Co1 H1 P1 Zr1 in P4/nmm by r2SCAN meta-GGA → magnetic moment 0.00 μ_B/atom
4H-SiC by r²SCANh → magnetic moment 0.00 μ_B/atom
Cr2NbWO8 in P2 by r2SCAN meta-GGA → magnetic moment 0.58 μ_B/atom
KHCO3 in P1 by PBE0 → magnetic moment 0.00 μ_B/atom
ThPtAs in P63/mmc by DFT (PBE) → magnetic moment 0.00 μ_B/atom
Cs1 F6 Hf1 Li1 in P312 by HSE06 hybrid DFT → magnetic moment 0.00 μ_B/atom
CsSb in P21/c by r²SCAN+rVV10 → magnetic moment 0.00 μ_B/atom
In1 N1 in Pm-3m by r2SCAN meta-GGA → magnetic moment 0.07 μ_B/atom
Mn2 O6 Sb1 Sc1 in R3 by r²SCAN+U → magnetic moment 0.00 μ_B/atom
Cu1 Ga4 Ni2 in P4/mmm by r2SCAN meta-GGA → magnetic moment 0.00 μ_B/atom
Co1 O5 Rb3 in P21/m by r²SCAN+U → magnetic moment 0.00 μ_B/atom
MnPd2Zn in P4/mmm by r2SCAN meta-GGA → magnetic moment 0.00 μ_B/atom
Ac2 I2 Te1 in R-3m by DFT (PBE) → magnetic moment 0.00 μ_B/atom
Sr2OsIr3 in P63/mmc by r2SCAN meta-GGA (remark: the magnetic order is undecided) → magnetic moment 0.00 μ_B/atom
NaIr4CdSi4 in P4/mmm by r2SCAN meta-GGA → magnetic moment 0.00 μ_B/atom
Ge1 P1 Zr1 in P4/nmm by r2SCAN meta-GGA → magnetic moment 0.00 μ_B/atom